DFT results

Crystal, Space group, Functional, Net moment [μB per atom]
PPtTh, #187, DFT (r2SCAN), 0.00
Al2HfMg, #123, DFT (r2SCAN), 0.00